| formula | space group | case | functional | remark | result |
|---|---|---|---|---|---|
| MnCo5Ga2 | I4/mmm, no. 139 | +2% (110) biaxial strain, out-of-plane dimension fixed | DFT-PBEsol | - | ⟨dNN⟩ 2.470 angstrom; min. Ga–1NN distance 2.517 angstrom; largest Ga–ligand distance in the first coordination shell 2.518 angstrom |
| Ti2Sn3S4Se6 | P3m1 | on the lattice of Hf2Sn3S4Se6 | r2SCAN+D3(BJ) | - | ⟨dNN⟩ 2.607 angstrom; mean distance d_avg of the 6 nearest atoms from the Ti site 2.548 angstrom |
| NaLiB2C2 | P-6m2, no. 187 | +3% axial strain along [0001] at fixed cross-section | DFT-r2SCAN | - | ⟨dNN⟩ 1.914 angstrom; min. Li–1NN distance 2.408 angstrom; largest Li–ligand distance in the first coordination shell 2.417 angstrom |
| Co5Si | Cmmm, no. 65 | lattice parameters set to Co5Ge values | DFT-PBEsol | - | ⟨dNN⟩ 2.440 angstrom; mean distance d_avg of the 12 nearest atoms from the Si site 2.488 angstrom |
| Zn3As2 | P-3m1, no. 164 | lattice parameters set to Zn3Sb2 values | DFT-PBEsol | - | ⟨dNN⟩ 2.670 angstrom; mean distance d_avg of the 7 nearest atoms from the As site 2.770 angstrom |
| Sr3Zn4Si2 | C2/m, no. 12 | +2.25% (001) biaxial strain, out-of-plane dimension fixed | DFT-r2SCAN | - | ⟨dNN⟩ 2.773 angstrom; min. Sr–1NN distance 3.297 angstrom; largest Sr–ligand distance in the first coordination shell 3.491 angstrom |
| TcPdO4 | P2_1/c, no. 14 | lattice parameters set to MnPdO4 values | DFT-r2SCAN | - | ⟨dNN⟩ 1.888 angstrom; mean distance d_avg of the 6 nearest atoms from the Tc site 1.903 angstrom |
| LiVRuSi | F-43m, no. 216 | lattice parameters set to LiTaRuSi values | DFT-PBEsol | - | ⟨dNN⟩ 2.592 angstrom; mean distance d_avg of the 8 nearest atoms from the V site 2.592 angstrom |
| Sn4SSeTe2 | C2/m, no. 12 | lattice parameters set to Pb4SSeTe2 values | DFT-r2SCAN | - | ⟨dNN⟩ 3.094 angstrom; mean distance d_avg of the 6 nearest atoms from the Sn site 3.153 angstrom |
| KNa2YCl6 | R3 | +3% biaxial strain in the (0001) plane, other dimensions held | DFT-HSE06 | - | ⟨dNN⟩ 2.750 angstrom; min. Y–1NN distance 2.659 angstrom; largest Y–ligand distance in the first coordination shell 2.664 angstrom |
| La3B2C2N2 | C2/m | +1% biaxial strain in the (100) plane, other dimensions held | DFT-r2SCAN | - | ⟨dNN⟩ 1.805 angstrom; min. La–1NN distance 2.587 angstrom; largest La–ligand distance in the first coordination shell 2.903 angstrom |
| MnFe3PdPt5 | Pmm2, no. 25 | lattice parameters set to MnFe3PdNi5 values | DFT-PBEsol | doubtful | ⟨dNN⟩ 2.495 angstrom; mean distance d_avg of the 12 nearest atoms from the Pt site 2.516 angstrom |
| In5SiS4 | I4/m, no. 87 | lattice parameters set to Sc5SiS4 values | DFT-PBEsol | - | ⟨dNN⟩ 2.560 angstrom; mean distance d_avg of the 6 nearest atoms from the In site 2.604 angstrom |
| Hf5MoNi4 | P4/mmm, no. 123 | lattice parameters set to Hf5MoRu4 values | DFT-r2SCAN | - | ⟨dNN⟩ 2.795 angstrom; mean distance d_avg of the 8 nearest atoms from the Ni site 2.805 angstrom |
| W3S2Se2Te2 | P3m1, no. 156 | -3% (0001) biaxial strain, out-of-plane dimension fixed | r2SCAN+D3(BJ) | - | ⟨dNN⟩ 2.538 angstrom; min. W–1NN distance 2.416 angstrom; largest W–ligand distance in the first coordination shell 2.681 angstrom |
| Si2HCl5 | P2_1/c, no. 14 | +3.6% axial strain along [001] at fixed cross-section | HSE06+D3 | - | ⟨dNN⟩ 1.894 angstrom; min. Cl–1NN distance 2.031 angstrom; largest Cl–ligand distance in the first coordination shell 2.038 angstrom |